## SrZnO2 (space group #33), (1 0 0)-oriented surface, 9.4 Å film
hybrid DFT (HSE06) results
electron affinity: 1.21 eV

## ordered MoSe0.5Te1.5 (space group #8), freestanding sheet, 1 layer
v2-sregTM results
remark: doubtful
electron affinity: 4.09 eV

## UB2O6, freestanding sheet
hybrid DFT (HSE06) results
electron affinity: 4.33 eV

## Al2O3 (space group #15), (0 0 1)-oriented surface, 11.6 Å film
DFT (PBEsol) results
electron affinity: 2.53 eV
experimental value: Al2O3 (phase not stated): electron affinity = 1.92 eV

## Bi3InSb2Te9 (space group #8), freestanding sheet, 2 layers
rVV10 results
remark: doubtful
electron affinity: 4.90 eV

## KIrS2 (space group #166), (11-20)-oriented surface, 9.3 Å film
DFT (PBEsol) results
electron affinity: 3.25 eV

## Sc2Se3 (space group #11), (0 1 0)-oriented surface, 5.7 Å film
HSE03 results
electron affinity: 3.95 eV

## Cs2KIrH6 (space group #225), (1 1 0)-oriented surface, 9.3 Å film
MGGAC results
electron affinity: 0.92 eV

## InGaPSb (space group Pmm2), (100) surface, 6.3 Å film
DFT (r2SCAN) results
electron affinity: 4.60 eV

## Ba2SrFeO6 (space group #87), (1 0 0)-oriented surface, 11.8 Å film
hybrid DFT (HSE06) results
remark: doubtful
electron affinity: 4.10 eV

## Lu2Te3 (space group Fddd), (001) surface, 6.3 Å film
SOGGA results
electron affinity: 3.68 eV

## NH4At (space group #215), (1 1 0)-oriented surface, 15.4 Å film
DFT-LDA results
electron affinity: 0.32 eV

## CsMoO3 (space group P21/m), (001) surface, 14.2 Å film
BLYP results
electron affinity: 1.66 eV

## BaBe2N2 (space group #140), (1 0 1)-oriented surface, 7.0 Å film
DFT (PBEsol) results
electron affinity: 1.93 eV

## CuAsO2 (space group P-1), sheet, 1 layer
PBEsol+D3(BJ) results
electron affinity: 2.79 eV

## Cs2SnCl2At2 (space group #139), (1 0 0)-oriented surface, 11.1 Å film
hybrid DFT (HSE06) results
electron affinity: 2.63 eV